Cs2InKP2 (space group Ibam, orthorhombic); DFT (r2SCAN); magnetization M: 0.00 μB/atom